When rhombohedral SnGe3S2Se2 (R3m) (at 3 GPa) is calculated with DFT (PBEsol) (remark: without LO-TO splitting), the highest Γ-point phonon frequency is 258 cm-1.

When monoclinic AuAsTe4 (C2/m) is calculated with PET-OMat-S (machine-learned potential) (remark: without LO-TO splitting), the highest Γ-point phonon frequency is 160 cm-1.